We ran r2SCAN on HSE06 geometries on a Fe atom occupying a B lattice site in cubic BN (charge -1, spin 2, about D2d symmetry, nucleus: N with 4 B at 1.56 to 1.59 Å, 3.0 Å from the atom with the most spin, mean of 8 alike) (remark: in a test radical the isotropic part was over 25% off the all-electron value) and found that its isotropic part of the nitrogen-14 hyperfine tensor is 0.48 MHz and its ¹⁴N anisotropic hyperfine constant b (A∥ = a + 2b) is 0.21 MHz.